First-principles data

A Bi atom occupying an As lattice site (BiAs) in BaHfAs2O8 in P-3 (1 out of 6) was studied in GGA-PBEsol, where its substitution energy equals 3.40 eV.

Within MACE-MPA-0 (machine-learned potential), a neutral O vacancy (5-fold site) in Ca2PtO4 in Cmmm (28-atom cell, from the pure elements) is found to have an E_f of 4.09 eV.

Within r²SCAN, Hf2Pd3Ag in P4mm is found to have a lattice parameter a of 3.445 Å, a cell length c of 8.695 Å, a D_calc of 12.62 g/cm3, a mean nearest-neighbor separation of 2.790 Å and a minimum distance between any two atoms of 2.745 Å.

Ge substituting for Si (next to 1 Si and 3 Te) in Si2Te2I in P-1 (1 in 12) was studied in HSE06+D3(BJ) (remark: doubtful: it includes the strain energy of another functional's geometry), where its substitution energy equals 0.21 eV.

Within optB86b-vdW, a neutral O interstitial (O_i) in SrSbAsO6 in P312 (27-atom cell, chemical potentials of the pure elements) (remark: doubtful: it includes the strain energy of another functional's geometry) is found to have an E_f of 1.39 eV.

Within PET-MAD-S 1.6 (machine-learned potential), Al4B4N7P in Pm is found to have a bulk modulus B0 of 216 GPa.

Within HISS+SOC, a (100) slab of YAuO in P4/nmm (7.6 Å thick layer) is found to have a calculated minimum vertical band gap of 0.758 eV.

Within RPA@r2SCAN, Ga4B2N4AsP in Cm is found to have a ΔH_mix relative to Ga2BN2P (Imm2) and Ga2BN2As (Imm2) of 1.626 meV atom⁻¹.

Within SCAN, a neutral P antisite on the In site (PIn) in InGaAl2P4 in P222_1 (32-atom cell, chemical potentials of the pure elements) (remark: doubtful: it includes the strain energy of another functional's geometry) is found to have an E_f of 2.75 eV.

Pb substituting for Ti (site 2 of 4) in Ti4CrCN4 in R3m (1 in 16) was studied in HSE, where its net μ_spin per cell equals 9.811 μB and its max. atomic spin moment ms equals 2.542 μB.

A neutral Ba antisite on the Al site (BaAl) (5-fold site) in BaAuAl6 in P4/mmm (32-atom supercell) was studied in r2SCAN+SOC, where its near-Fermi-level density of states (DOS, window half-width ≈ 0.4 eV) equals 0.299 states/eV per atom.

Within r2SCAN+rVV10, a neutral Ti antisite on the Cu site (TiCu) (next to 4 Co, 4 Cu and 6 Ti) in Ti4CoCu3 in I4mm (32-atom cell, chemical potentials of the pure elements) is found to have an E_f of 0.84 eV.

Within DFT-LDA, HfPt2SSe5 in P3m1 is found to have a calculated occupied-unoccupied gap of 0.094 eV.

Within MACE-MPA-0 (machine-learned potential), GaAlNSb in Cc is found to have a formation energy from the elements of -0.26 eV/atom.

A neutral Y-site vacancy (VY) in YScGa2N4 in P2/m (32-atom supercell) was studied in r²SCAN, where its average nearest-neighbor outward relaxation at the defect site equals 0.028 Å and its largest host-atom relaxation distance equals 0.170 Å.

Within MVS, the (010) surface of AgAuS2 in C2/m (7.2 Å film) is found to have a near-Fermi-level density of states (DOS, window half-width ≈ 0.2 eV) of 0.495 states/eV per atom.